{"formula": "Ag2 S4 Th1 Tl2", "sg": "C2/m", "xc": "r2SCAN+rVV10", "energy of formation [eV/atom]": -1.0}
{"formula": "Cl6 Co2 Sr1", "sg": "C2/c", "xc": "r2SCAN+U+rVV10", "energy of formation [eV/atom]": -1.6}
{"formula": "Fr2AgF6", "sg": "I4/mmm", "xc": "r2SCAN", "energy of formation [eV/atom]": -2.0}
{"formula": "Zr5Zn4Si4", "sg": "I4/m", "xc": "r2SCAN", "energy of formation [eV/atom]": -0.6}